crystal & theory & remark & energy relative to the P-42m structure [meV/atom] \\
\hline
defect chalcopyrite Al2Te4Zn & hybrid DFT (HSE06) & doubtful: it includes the strain energy of another functional's geometry & -8.76 \\